formula  symmetry  functional  result
tetragonal AgNiY₂  P4/mmm  DFT-r2SCAN  unscreened intraband plasma energy 5.47 eV; lowest volume plasmon energy Ep 11.79 eV; quasi-static Q_LSPR (−ε1/ε2) at 633 nm 0.21; solar absorptivity of the opaque material 41 %; visible transmittance T_vis at a film thickness of 10 nm 43 %; width of the energy range where the principal components of Re ε differ in sign 0.00 eV
Bi2GeO5  Cm  DFT-r2SCAN  bismuth 6s occupation number per atom 1.7; centre of gravity of the occupied Bi 6s states with respect to the top of the valence band -8.23 eV; bismuth 6p occupation number per atom 1.4; centre of gravity of the occupied Bi 6p states with respect to the top of the valence band -3.24 eV; germanium 4s occupation number per atom 0.6; centre of gravity of the occupied Ge 4s states with respect to the top of the valence band -6.86 eV
monoclinic Mg₂Ca₇N₆  C2/m  DFT-r2SCAN  elastic tensor component C44 54.0 GPa; elastic tensor component C55 69.9 GPa; elastic tensor component C66 62.9 GPa; elastic tensor component C15 11.4 GPa; elastic tensor component C25 27.1 GPa; elastic tensor component C35 -4.0 GPa
tetragonal Ga₂Ag₅Ca₂  P4/mmm  DFT-r2SCAN  elastic tensor component C11 70.8 GPa; elastic tensor component C12 58.2 GPa; elastic tensor component C13 61.5 GPa; elastic tensor component C33 73.1 GPa; elastic tensor component C44 19.5 GPa; elastic tensor component C66 15.3 GPa
monoclinic Dy₂PmTl₃Se₆  C2/m  r2SCAN+rVV10 shifted to the HSE06 gap  index of refraction for b-polarized light (589 nm) 2.97; real part of the refractive index for E ∥ a at 589 nm 2.97; index of refraction at 589 nm for light polarized perpendicular to the ab-plane 3.07
orthorhombic PtMnBi₂O₈  Cmmm  DFT-r2SCAN  dNN(Mn–O) 1.90 Å; dNN(Pt–O) 1.97 Å; dNN(Bi–O) 2.16 Å
tetragonal CaNaHCl₂  P4/nmm  DFT-r2SCAN  m*_DOS (electrons) 1.6 m_e; effective density of states in the conduction band at 300 K 5.1e+19 cm⁻³; splitting between the lowest and second-lowest conduction bands 0.80 eV; hole effective mass 6.4 m_e; density-of-states mass md* for holes 7.2 m_e; valence-band effective DOS at 300 K 4.8e+20 cm⁻³
tetragonal CrLuO₄  I4₁22  r2SCAN+U  valence-band effective DOS at 300 K 7.2e+20 cm⁻³; separation of the two highest valence bands in the VBM spin channel 0.00 eV; energy separation between the spin-up and spin-down valence-band maxima 2.06 eV
NiPtCuGa  F-43m  DFT-r2SCAN  gallium 4s occupation number per atom 1.2; occupied Ga 4s band centre relative to EF -7.84 eV; gallium 4p occupation number per atom 2.5; occupied Ga 4p band centre relative to EF -4.55 eV
tetragonal InAu₄Ba₂Si₃  P4̄m2  DFT-r2SCAN  dNN(Au–Si) 2.55 Å; dNN(Au–In) 2.76 Å; dNN(Ba–Au) 3.46 Å
tetragonal RhMoV  P4/nmm  DFT-r2SCAN  Mo quadrupolar coupling magnitude 1.41 MHz; highest-frequency Mo NQR line 0.422 MHz; EFG tensor eigenvalue Vzz for Rh -8.89 ×10²¹ V/m²; asymmetry parameter of the electric field gradient at Rh 0.00
triclinic SrBa₃Sb₂O₉  P1̄  DFT-r2SCAN  elastic tensor component C44 19.3 GPa; elastic tensor component C55 31.3 GPa; elastic tensor component C66 42.7 GPa; elastic tensor component C14 -6.1 GPa; elastic tensor component C15 4.2 GPa; elastic tensor component C16 -2.2 GPa